Simulation summary

Cs$_{3}$LiNp$_{3}$S$_{8}$ (space group No. 166) / r²SCAN+rVV10 / closest Np–S contact distance: 2.68 Å / closest Li–S contact distance: 2.80 Å / closest Cs–S contact distance: 3.43 Å